Calculated properties

[r²SCAN] cubic LiWO3 (No. 221): volumetric mass density = 6.89 g/cm3, decomposition energy ΔEd (compound minus competing phases) = 131 meV/atom, E_coh = 5.81 eV per atom, N(EF) = 0.19 per eV per atom
[r2SCAN+rVV10] Cd2Ru(CN)6 (P-31m): volumetric mass density = 3.51 g/cm3, decomposition energy ΔEd (compound minus competing phases) = 156 meV/atom, E_coh = 5.50 eV per atom